First-principles data

## TaWSi in Pnma, neutral silicon-site vacancy, 24-atom cell, chemical potentials of the pure elements
HSE06 results
remark: doubtful: it includes the strain energy of another functional's geometry
formation energy: 2.53 eV

## Zr4Cu3 in I4/mmm
MACE-MPA-0 (machine-learned potential) results
bulk modulus B0: 106 GPa